PBEsol gives Si$_{5}$CGe$_{4}$ (space group R3m, #160) a density of states within about 0.2 eV of the Fermi energy of 0.086 states/eV per atom. PBE predicts that the (100) surface of ordered W$_{0.5}$Mo$_{0.5}$ (space group Cmmm, #65) (film thickness 7.9 Å) has an avg. NN distance r$_{NN}$ of 2.663 angstrom, a height difference between the highest and lowest nuclei in the film of 6.076 angstrom and a closest atom–atom distance of 2.628 angstrom.